Calculated properties

| formula | symmetry | case | theory | remark | substitution energy [eV] |
|---|---|---|---|---|---|
| Fe2Co3Ni3 | P-1, no. 2 | Pt_Fe, 1 in 8 | optPBE-vdW | doubtful: it includes the strain energy of another functional's geometry | -0.3 |